With RPBE//rev-vdW-DF2, we obtain for the reaction CH3C(C)CH2* → CH3C(C)CH* + H* on Al/Ru-terminated RuAl(110) (remark: not checked against measurements) a reaction energy (each species adsorbed separately) of 0.07 eV.
Calculations on the MoSi2(110) surface step MoOBr4(a) → MoBr4(a) + O(a) (tetragonal phase, Mo/Si-terminated) with r2SCAN+rVV10//rev-vdW-DF2 (remark: this method puts whole depositions too far uphill) yield a reaction energy (each species adsorbed separately) of -0.97 eV.
Calculations on HCOOH(ads) → CHOH(ads) + O(ads) on Ru(0001) with 1.3 nm⁻² of preadsorbed hexafluoroacetylacetonate (1.59 nm² cell, hfac: hexafluoroacetylacetonate) with rev-vdW-DF2 (remark: not checked against measurements; an adsorbed state may be short-lived) yield a reaction energy (each species adsorbed separately) of -0.56 eV.
Calculations on conversion of the ring species cyclo[CH2CH2CH2CH2CH2CH]* to cyclo[CH2CH2CH2CH2CHCH]* with release of H* onto Pt(111) with rev-vdW-DF2 (remark: not checked against measurements) yield a reaction energy (each species adsorbed separately) of -0.14 eV.
Calculations on SiH2I2* → SiHI2* + H* over Si-terminated tetragonal WSi2(112) in the presence of 4.0 N(CH3)2 per nm² (in-plane cell area 1.24 nm²) with rev-vdW-DF2 (remark: not checked against measurements) yield a reaction energy (each species adsorbed separately) of -0.40 eV.
Calculations on *Hf(NH)F2 → *HfNF2 + *H on the Hf/N-terminated HfN(100) facet with rev-vdW-DF2 (remark: this method puts whole depositions too far uphill) yield a reaction energy (each species adsorbed separately) of 0.15 eV.
Calculations on the reaction Rh(CH3)(CO)2* → Rh(CO)2* + CH3* on Rh(100) with optB88-vdW//rev-vdW-DF2 (remark: this method puts whole depositions too far uphill) yield a reaction energy (each species adsorbed separately) of -0.20 eV.
Calculations on the reaction CH3CH2CHC* → CH3CHCHC* + H* on Al-terminated Ni2Al3(10-11) with RPBE//rev-vdW-DF2 (remark: not checked against measurements) yield a reaction energy (each species adsorbed separately) of 0.00 eV.
Calculations on the reaction Cu(P(CH3)3)(acac)* → Cu(acac)* + P(CH3)3* on Al/Cu-terminated θ-CuAl2(101) (acac: acetylacetonate) with r2SCAN+rVV10//rev-vdW-DF2 (remark: this method puts whole depositions too far uphill) yield a reaction energy (each species adsorbed separately) of -0.76 eV.
Calculations on the reaction Si2H6* → 2 SiH3* on Ni/Si-terminated NiSi(111) precovered with 1.9 (EtCp) per nm² (1.54 nm² cell) with RPBE//rev-vdW-DF2 (remark: not checked against measurements) yield a reaction energy (each species adsorbed separately) of -1.38 eV.